{"formula": "amorphous InGaZnO4", "case": "O atom (bonded to 2 In, 1 Ga and 1 Zn; 3.32 Å from the defect) at interstitial H (charge -1; as a hydroxyl; nearest metals Zn at 2.6 Å, Zn at 2.7 Å, In at 2.7 Å, In at 2.9 Å and Zn at 3.4 Å)", "xc": "DFT (r2SCAN)", "remark": "not checked against measurements; a learned potential made the glass; it may ionize in a larger cell; metals trap two of the electrons, and in HSE06 such forms are almost never as stable as charge +1; without the cell's charged background, about 0.2 eV higher per unit of positive charge; with the core hole its sign may differ", "ΔEB(O 1s, initial state) with respect to the pristine-film O average [eV]": 0.11, "O 1s BE shift (initial state only, same atom, defective minus pristine) [eV]": 0.04}